r²SCAN+rVV10 predicts that a single Ru adatom on Mo(110) with Pt in a quarter of its top layer (remark: the added element's arrangement is assumed) has a nearest-neighbour distance to Mo at the preferred adsorption site of 2.34 Å, an adatom height at the lowest-energy site, relative to the outermost atom of the clean surface of 1.75 Å, a QTAIM (Bader) charge at the minimum-energy site of -0.43 e and an unsigned Hirshfeld spin moment of the adatom in its ground-state adsorption site of 0.00 μB.